DFT results

At the MACE-MPA-0 (machine-learned potential) level, tetragonal RhPtCd₄ [I4/mmm] shows a modulus of rigidity (Hill average) of 35.16 GPa, a Hill-averaged Young's modulus of 90.92 GPa, a Poisson's ratio (Hill) of 0.293, a longitudinal wave velocity of the polycrystalline aggregate of 3.602 km s⁻¹, a vt (polycrystal) of 1.949 km s⁻¹ and a Debye characteristic temperature from elastic data of 229.9 K.